DFT results

Within HSE06, SrFCl in P4/nmm (on the lattice of SrFBr) is found to have a computed band gap of 6.77 eV. Within PBE, SmPd₂Ga₂ in I4/mmm (-0.8% uniaxial strain along [100]) is found to have a magnetic moment of 1.20 μB/atom.